Calculated properties

crystal & system & method & remark & result \\
\hline
EtCp adsorbed on Mo(110) & - & r²SCAN+rVV10//rev-vdW-DF2 & the same calculation in rev-vdW-DF2 missed its lab check & formation energy relative to CH$_{4}$(g) and H$_{2}$(g) 5.20 eV \\
RhCl on Rh(111) & - & RPBE//rev-vdW-DF2 & the same calculation in rev-vdW-DF2 missed its lab check & energy of formation from Rh(s), HCl(g) and H$_{2}$(g) 0.54 eV \\
RuCl2 adsorbed on Ru(0001) & - & rev-vdW-DF2 & this method missed its lab check & energy of formation from Ru(s), HCl(g) and H$_{2}$(g) -1.71 eV \\
N_O in a-InGaZnO$_{4}$ (cooling rate 3 K/ps) & O site, originally CN = 3 with r(O–Ga) = 1.89, 1.89, 1.92 Å, E$_{C}$ − E$_{F}$ = 0, w.r.t. ½N$_{2}$ and ½O$_{2}$ & r2SCAN meta-GGA & a learned potential made the glass; not checked against measurements, and a related check on crystals missed; one site in one model & ΔE$_{f}$ (charge -1) 3.64 eV \\